DFT results

According to LAK, diantimony pentoxide [Cmmm] (remark: doubtful: it includes the strain energy of another functional's geometry) has an energy relative to the C2/c structure of 77.11 meV/atom.
According to optPBE-vdW, AuNiS2 [P2/c] (remark: doubtful: it includes the strain energy of another functional's geometry) has an energy relative to the C2/c structure of 17.40 meV/atom.
According to DFT (LDA), bismuth tetroxide [P42/mnm] (remark: doubtful: it includes the strain energy of another functional's geometry) has an energy relative to the C2/c structure of 83.00 meV/atom.
According to r2SCAN+D3(BJ), KAlTe2 [Immm] (remark: doubtful: it includes the strain energy of another functional's geometry) has an energy relative to the C2/c structure of 62.20 meV/atom.